Simulation summary

* AgBiP2S6 (P-1, #2): r2SCAN+D4 formation energy -0.36 eV atom⁻¹
* NaAl3V2O9 (P-3, #147): r²SCAN formation energy -2.89 eV atom⁻¹
* KHg2InO4 (P2/m, #10): r²SCAN formation energy -1.07 eV atom⁻¹
* TiAu2 (I4/mmm, #139): r²SCAN formation energy -0.48 eV atom⁻¹
* Cs2CoO3 (C2/m, #12): HSE06 formation energy -1.27 eV atom⁻¹
* MgAgAs-type ScAuSn, NM calculation: PBE formation energy -0.77 eV atom⁻¹
* RbNiCrCl6 (R3, #146): r2SCAN+rVV10 formation energy -1.46 eV atom⁻¹
* K4Co3F12 (C2/m, #12): r2SCAN+U formation energy -2.64 eV atom⁻¹
* Sn3Ge2As2Te5 (Cm): rev-vdW-DF2 formation energy -0.13 eV atom⁻¹
* LiSr2AuP2 (P-6m2, #187): r2SCAN+rVV10 formation energy -1.10 eV atom⁻¹
* LiYSiO4 (Pnma): r²SCAN formation energy -3.25 eV atom⁻¹
* (N2S3)(AsF6)2 (P1, #1): r2SCAN+D4 formation energy -1.61 eV atom⁻¹
* NaAuHfF6 (P-6, #174): r²SCAN formation energy -3.00 eV atom⁻¹
* Li6ZnGe2 (P-6m2, #187), NM calculation: r²SCAN formation energy -0.36 eV atom⁻¹
* CaSiO2(OH)2 (Fdd2, #43): r2SCAN+rVV10 formation energy -2.39 eV atom⁻¹
* Ac3SnSe3 (C2, #5): r2SCAN+rVV10 formation energy -1.96 eV atom⁻¹